DFT results

Task: estimate the r²SCAN result for Ti26In26N13Cl in R3 (no spin).
Answer: formation energy -0.9 eV per atom

Task: estimate the r²SCAN result for Al36CP36 in P3m1 (no spin).
Answer: formation energy -0.4 eV per atom

Q: What does r²SCAN give for Sr2Au5Sn3 in #72?
A: The formation energy is -0.6 eV per atom.

Q: What does r²SCAN give for NbNiB2 in #62?
A: The formation energy is -0.7 eV per atom.

Task: estimate the r²SCAN result for LiPuBi in #194.
Answer: formation energy -0.7 eV per atom

Task: estimate the B3LYP result for Ba8Sr7CaBi8In8O48 in P1.
Answer: formation energy -2.0 eV per atom

Task: estimate the r²SCAN+rVV10 result for chalcopyrite Ga2SbAs.
Answer: formation energy -0.3 eV per atom

Q: What does r²SCAN+rVV10 give for Ca2NbO4 in #61 (spin-unpolarized)?
A: The formation energy is -3.1 eV per atom.

Task: estimate the r²SCANh result for Zn16Ti7GeO32 in #12.
Answer: formation energy -2.3 eV per atom

Task: estimate the HSE06 result for Sr2H2Te in P-3m1.
Answer: formation energy -1.1 eV per atom

Task: estimate the r²SCAN result for Hf3FeSi3 in #12.
Answer: formation energy -0.8 eV per atom

Q: What does r²SCAN give for Fe19Si12O48 in P-1?
A: The formation energy is -2.2 eV per atom.